Calculated properties

HfCl4 adsorbed on a full inhibitor layer of (dimethylamino)trimethylsilane (bound by SiMe3(NMe2) → SiC5H14N* + ½ H2; 2.0 per nm²), less one molecule per cell, on clean Mo(110) surface (1.54 nm² supercell) was studied in transition-state theory on r2SCAN+rVV10 (remark: not checked against measurements; with estimated vibrations), where its Arrhenius desorption activation energy of the intact molecule at 250 °C equals 3.32 eV, its log10(ν_des / s⁻¹) for desorption of the intact molecule at 250 °C equals 17.1, its base-10 logarithm of the rate constant for desorption of the intact molecule in s⁻¹ at 150 °C equals -22.5, its base-10 logarithm of the rate constant for desorption of the intact molecule in s⁻¹ at 250 °C equals -14.9 and its base-10 logarithm of the rate constant for desorption of the intact molecule in s⁻¹ at 350 °C equals -9.8.
Pd on Zn's site in wurtzite ZnO (P63mc) (net spin 2 μB at charge +2 and 3 μB at charge +1) was studied in HISS (remark: a lower electronic state was found; one vibration describes it poorly; from an extrapolated curve; such barriers missed their lab check, and real ones can be far lower), where its Marcus electron-capture barrier, q = +2 equals 0.33 eV and its Marcus barrier for valence-band hole capture by the +1 charge state equals 0.28 eV.
Within HSE06 on r2SCAN+rVV10 geometries, Sc-Nb co-doped m-ZrO2 (P21/c), 12.5 cat% Sc and 12.5 cat% Nb (fully relaxed, single Zr24Sc4Nb4O64 SQS) (remark: not checked against measurements) is found to have an energy relative to the polar orthorhombic Pca2_1 phase of -61.0 meV per formula unit.
Within hybrid DFT (HSE06), Fe on Sn's site in rutile SnO2 (P42/mnm) (charge +1, spin 3/2, about D2h symmetry, nucleus: Fe with 6 O at 1.90 to 1.93 Å, part of the defect and with the most spin) (remark: the ground state is unsure) is found to have a site spin magnetisation (Voronoi-cell integration) of 3.155 electrons, a spin-up minus spin-down s occupation in the atom's PAW sphere of 0.020 electrons, a p-orbital spin population in the atom's PAW sphere of 0.034 electrons and a N_d↑ − N_d↓ in the atom's PAW sphere of 3.083 electrons.
Within RPBE, a substitutional Be dopant in Ir (remark: the same calculation in PBEsol missed its lab check) is found to have a V_rel of -3.9 Å³, a formation energy sensitivity to equibiaxial tensile strain in the (111) plane, ∂E_form/∂ε of 121 meV/% and a strain derivative of the defect formation energy under uniaxial tension along [100] of 36 meV/%.
the breaking of the silicon-silicon bond in Si(SiH3)2F-SiH3 (a molecular model of silicon) by the OH⁻ ion in water (3 additional explicit H₂O, etchant at 1 mol L⁻¹, associative reaction path) was studied in LC-ωPBE-D3(BJ)/SMD//B3LYP-D4 (remark: this method missed its lab check; rough, as its top isn't a saddle), where its Δ‡G at 25 °C (greatest increase from the reactants or any preceding local minimum) equals 41.1 kJ/mol and its log10 k (Eyring, per bond, k in s⁻¹, 25 °C, 1 M etchant) equals 5.6.
The reaction C5H7O2* + H2O → Hacac + OH* at a full inhibitor layer of acetylacetone (enol) (bound by Hacac + OH* → C5H7O2* + H2O; 2.0 per nm²) on amorphous TiO2 with 4.1×10¹⁴ OH/cm² (1.46 nm² supercell) was studied in r2SCAN+rVV10 (remark: one patch of a glass that a learned potential made), where its zero-point energy difference between the transition state and the separated reactants equals 0.08 eV.
Within B3LYP-D4/C-PCM with no outer waters, [PdCl(H2O)3]⁺(aq) (square-planar coordination, spin singlet) is found to have a bond distance R(Pd–Cl) of 2.281 Å, a min. Pd–water bond length of 2.046 Å and a longest Pd–OH2 bond length of 2.102 Å.
Within DFT (r2SCAN), a Ga atom (bonded to 5 O; 3.96 Å from the defect) at interstitial H (charge -1; as H on metal; nearest metals Ga at 1.7 Å, In at 2.0 Å, In at 2.7 Å, Ga at 3.0 Å and In at 3.6 Å) in amorphous indium-gallium oxide (1:1 In:Ga) (remark: such values missed their lab check; a learned potential made the glass; usually not the lowest form at this charge) is found to have a gallium-71 quadrupolar coupling C_Q of 19.4 MHz and a η (EFG) of 0.50.
Within transition-state theory on optB88-vdW//r2SCAN+rVV10, the reaction MoCl5 → MoCl5* (between the inhibitors) at a full inhibitor layer of acetic acid (bound by AcOH → C2H3O2* + ½ H2; 6.7 per nm²), less one molecule per cell, on clean Cu(111) surface (1.48 nm² surface unit cell, gas-phase pressure of 10 Pa) (remark: not checked against measurements; from a constrained structure, not a true saddle; the adsorbed precursor is ionized, so this holds only at about one per cell; the inhibitors move aside, over an unknown barrier; the top may be a constrained point on the way into the layer; with estimated vibrations) is found to have a decadic logarithm of the rate coefficient in s⁻¹ for reaction out of the adsorbed state at 400 °C of 7.3.
Within r2SCAN on HSE06 geometries, La at the Hf position in baddeleyite-type HfO2 (charge +2, spin 3/2, about C1 symmetry, nucleus: Hf with 7 O at 2.00 to 2.31 Å, 6.61 Å from the atom with the most spin) (remark: a lower, rearranged state exists; the isotropic part lacks core polarization) is found to have an isotropic hyperfine coupling constant of ¹⁷⁷Hf of -6.69 MHz and a ¹⁷⁷Hf dipolar HFC A_dip (A∥ = A_iso + 2A_dip) of 0.41 MHz.
Within r2SCAN+rVV10, a cluster of 6 Ni atoms on α-cristobalite SiO2(101) with 4.9 surface F per nm² (lowest-energy geometry found, no chemical reaction with the support) (remark: this method missed its lab check; rests on an intact structure that is metastable against reacting with the surface) is found to have a formation energy per atom with respect to bulk metal of 2.26 eV, a binding energy per atom relative to free atoms (positive = bound) of 2.59 eV, an energy required to break up into separate 4- and 2-atom clusters on the surface of 3.22 eV and an energy required to break up into separate 3- and 3-atom clusters on the surface of 3.24 eV.
Within TASK on r2SCAN geometries, the P-4m2 phase of Si3Ge in which antimony substitutes for 4.17% of the silicon atoms (1.5×10²¹ dopants per cm³) (ordered alloy, periodic array of neutral dopants, site beside 2 Si and 2 Ge, at the undoped r2SCAN lattice, site symmetry mm2, no spin-orbit coupling) (remark: the same calculation in HSE06 missed its lab check; another form is close in energy, and other methods may prefer it) is found to have a c-axis optical effective mass of the undoped host at the same electron density in the rigid-band approximation of 0.487 m_0 and a rigid-band optical mass m*_opt perpendicular to c of the undoped crystal at matched electron density of 0.438 m_0.
the gas-phase protolysis Pt(MeCp)(CH3)3 + N2H4 → Pt(NH2NH)(CH3)3 + MeCpH (MeCpH: 1-methylcyclopentadiene) was studied in ωB97X-D3(BJ), where its ΔS_rxn at 298 K and 1 bar equals 15.0 J/(mol K) and its ΔZPE_rxn equals -4.3 kJ/mol.
Within r2SCAN+rVV10, the reaction O-H* + MoO2Cl2 → O-MoO2Cl* + HCl (first ligand exchange) on TiN(111), with a full layer of O in the places of the next N, and H on one O in three (0.93 nm² cell) (remark: the path was followed in a higher electronic state) is found to have a zero-point vibrational contribution to the activation energy out of the adsorbed precursor state of -0.09 eV and a zero-point correction to E_ads before reaction of 0.00 eV.
Within r2SCAN+rVV10, tetragonal (P42/nmc) HfO2 with Ce on 6.25% of the cation sites, with the dopants filling adjacent cation planes in turn, normal to the polar phase's c axis (stress-free, Hf30Ce2O64 cell) is found to have a Q_Bader(Ce), mean of 2.42 e, a Q_Bader(Hf), mean of 2.74 e and a Q_Bader(O), mean of -1.36 e.